| Compound | Space group | Case | Functional | Remark | Result |
|---|---|---|---|---|---|
| Ti₂AlC | P6₃/mmc | V_Ti–Cl complex, Cl coordinated by 3 Ti, one Al displaced from its lattice site onto the Ti sublattice, vacancy formation energy included, referenced to Cl₂ gas and elemental Ti | PBEsol on rescaled r2SCAN geometries | not checked against measurements | solution energy (without zero-point energy) 1.50 eV; solution energy (with zero-point energy from r2SCAN) 1.52 eV |
| interstitial Y in fluorinated silica glass (SiOF) containing 7% F | - | in the 0 charge state, mean over the most stable site of each cell | PBEsol on r2SCAN geometries | not checked against measurements; the glass is a bond-switching model; charge or spin leaves the guest in some cells | solution energy (against bulk Y) 0.67 eV; solution energy (against a free Y atom) -3.94 eV |